HfO2:Gd (Pca2₁, 6.25% cation-site substitution, 1.56% of O sites vacant for charge balance), epitaxial constraint: polar phase (111), biaxial strain +3%, orientation of lowest energy for this phase, 1 SQS, Hf30Gd2O63 | r2SCAN (remark: not checked against measurements) | shortest axis of the pseudocubic unit cell: 5.124 angstrom | median of the three pseudocubic lattice parameters: 5.133 angstrom | longest pseudocubic axis: 5.338 angstrom
ZrO2:Ga (Pca2₁, 6.25% cation-site substitution, 1.56% of O sites vacant for charge balance), epitaxial constraint: polar phase (111), biaxial strain 0%, orientation of lowest energy for this phase, 1 SQS, Zr30Ga2O63 | LDA (remark: not checked against measurements) | shortest axis of the pseudocubic unit cell: 5.007 angstrom | median of the three pseudocubic lattice parameters: 5.020 angstrom | longest pseudocubic axis: 5.199 angstrom